Simulation summary

| formula | space group | theory | theoretical band gap [eV] |
|---|---|---|---|
| Sn2HfF8 | C2/m, no. 12 | DSH | 6.73 |